Within LAK on r²SCAN geometries, an O atom (bonded to 4 Zn; 3.11 Å from the defect) at an O vacancy with one H 2.6 Å away (charge +1; as H on metal; the missing O was bonded to 1 In and 3 Zn; the metals nearest to the vacant site are Zn at 2.4 Å, Zn at 2.6 Å, Zn at 2.7 Å, In at 2.9 Å and Zn at 3.1 Å) in amorphous In-Zn oxide (In:Zn = 1:5) (remark: such values missed their lab check; a learned potential made the glass; includes a lasting rearrangement of the glass) is found to have an electric quadrupole coupling constant C_Q of the O-17 nucleus of -2.47 MHz.
Within DFT-r2SCAN, an O atom (bonded to 1 In and 3 Zn; 3.86 Å from the defect) at an O vacancy holding two H (charge +2; as one H on metal and a hydroxyl; the missing O was bonded to 1 In and 3 Zn; nearest metals Zn at 1.7 Å, In at 1.9 Å, Zn at 2.2 Å, Zn at 2.7 Å and In at 3.3 Å) in amorphous In-Zn oxide (In:Zn = 1:2) (remark: such values missed their lab check; a learned potential made the glass) is found to have an electric quadrupole coupling constant C_Q of the O-17 nucleus of 3.71 MHz and an electric-field-gradient (EFG) asymmetry η of 0.30.
Within LAK on r²SCAN geometries, an O atom (bonded to 2 Ga and 1 Zn; 1.83 Å from the defect) at interstitial H (charge +1; as a hydroxyl; nearest metals Ga at 2.3 Å, Zn at 2.4 Å, Zn at 2.8 Å, Ga at 3.0 Å and Ga at 3.3 Å) in amorphous Ga-Zn oxide (Ga:Zn = 5:1) (remark: such values missed their lab check; a learned potential made the glass) is found to have an electric quadrupole coupling constant C_Q of the O-17 nucleus of 4.15 MHz.
Within HSE06 on r²SCAN geometries, an O atom (bonded to 3 Ga; 2.78 Å from the defect) at an O vacancy holding two H (charge +2; as one H on metal and a hydroxyl; the missing O was bonded to 3 Ga; nearest metals Ga at 1.9 Å, Ga at 2.3 Å, Ga at 2.5 Å, Ga at 2.7 Å and Ga at 2.9 Å) in amorphous Ga2O3 (remark: such values missed their lab check; a learned potential made the glass) is found to have an electric quadrupole coupling constant C_Q of the O-17 nucleus of 3.81 MHz.
An O atom (bonded to 3 In and 1 Ga; 2.76 Å from the defect) at an O vacancy holding two H (charge 0; as two H on metals; the missing O was bonded to 1 In, 1 Ga and 1 Zn; nearest metals Ga at 1.8 Å, Zn at 1.9 Å, In at 2.2 Å, Ga at 3.2 Å and Ga at 3.5 Å) in amorphous In-Ga-Zn-O (In:Ga:Zn = 3:2:1) was studied in LAK on r²SCAN geometries (remark: such values missed their lab check; a learned potential made the glass), where its electric quadrupole coupling constant C_Q of the O-17 nucleus equals 1.93 MHz.
Within r²SCAN with semicore states, an O atom (bonded to 1 In, 2 Ga and 1 Zn at 1.83 to 2.42 Å) in amorphous In-Ga-Zn oxide (In:Ga:Zn = 2:3:1) (defect-free, quenched sample 7) (remark: such values missed their lab check; a learned potential made the glass) is found to have an electric quadrupole coupling constant C_Q of the O-17 nucleus of 4.26 MHz.
An O atom (bonded to 1 In and 3 Zn; 2.84 Å from the defect) at interstitial H (charge -1; as a hydroxyl; nearest metals Zn at 2.5 Å, Zn at 2.6 Å, Zn at 2.7 Å, In at 2.9 Å and Zn at 3.2 Å) in amorphous In-Zn-O with In:Zn = 1:1 was studied in LAK on r²SCAN geometries (remark: such values missed their lab check; a learned potential made the glass; it may ionize in a larger cell; metals trap two of the electrons, and in HSE06 such forms are almost never as stable as charge +1; the sign means little, as η is near 1), where its electric quadrupole coupling constant C_Q of the O-17 nucleus equals 2.68 MHz.
An O atom (bonded to 2 In and 2 Ga; 3.84 Å from the defect) at interstitial H (charge -1; as a hydroxyl; nearest metals Ga at 2.2 Å, Ga at 2.3 Å, Ga at 2.3 Å, Ga at 2.6 Å and Ga at 2.7 Å) in amorphous In-Ga oxide (In:Ga = 1:5) was studied in HSE06 on r²SCAN geometries (remark: such values missed their lab check; a learned potential made the glass; metals trap two of the electrons, and in HSE06 such forms are almost never as stable as charge +1; includes a lasting rearrangement of the glass), where its electric quadrupole coupling constant C_Q of the O-17 nucleus equals 3.82 MHz.
Within DFT-r2SCAN, an O atom (bonded to 1 In, 1 Ga and 1 Zn; 3.44 Å from the defect) at an O vacancy holding one H (charge -1; as H on metal; the missing O was bonded to 3 In; nearest metals In at 1.7 Å, In at 1.8 Å, In at 2.2 Å, Zn at 3.1 Å and In at 3.2 Å) in InGaZnO₄ in the amorphous state (remark: such values missed their lab check; a learned potential made the glass; it may ionize in a larger cell; metals trap two of the electrons, and in HSE06 such forms are almost never as stable as charge +1) is found to have an electric quadrupole coupling constant C_Q of the O-17 nucleus of 4.80 MHz and an electric-field-gradient (EFG) asymmetry η of 0.88.
Within r²SCAN with semicore states, an O atom (bonded to 1 In, 2 Ga and 1 Zn at 1.86 to 2.50 Å) in amorphous In-Ga-Zn oxide (In:Ga:Zn = 3:1:1) (defect-free, quenched sample 8) (remark: such values missed their lab check; a learned potential made the glass) is found to have an electric quadrupole coupling constant C_Q of the O-17 nucleus of 2.76 MHz.
An O atom (bonded to 1 In and 2 Ga; 3.80 Å from the defect) at an O vacancy with one H 3.6 Å away (charge -1; as H on metal; the missing O was bonded to 1 In and 2 Ga; the metals nearest to the vacant site are In at 1.5 Å, Ga at 1.7 Å, In at 2.5 Å, Ga at 3.0 Å and Ga at 3.3 Å) in amorphous In-Ga-O with In:Ga = 1:2 was studied in HSE06 on r²SCAN geometries (remark: such values missed their lab check; a learned potential made the glass; metals trap two of the electrons, and in HSE06 such forms are almost never as stable as charge +1), where its electric quadrupole coupling constant C_Q of the O-17 nucleus equals 4.93 MHz.
An O atom (bonded to 3 Ga; to 2 Ga and 1 Zn without the defect; 3.98 Å from the defect) at an O vacancy (charge 0; the missing O was bonded to 2 Ga and 1 Zn; nearest metals Ga at 1.4 Å, Ga at 1.6 Å, Zn at 2.4 Å, Ga at 3.1 Å and Ga at 3.3 Å) in amorphous Ga-Zn oxide (Ga:Zn = 2:1) was studied in DFT-r2SCAN (remark: such values missed their lab check; a learned potential made the glass), where its electric quadrupole coupling constant C_Q of the O-17 nucleus equals 4.14 MHz and its electric-field-gradient (EFG) asymmetry η equals 0.85.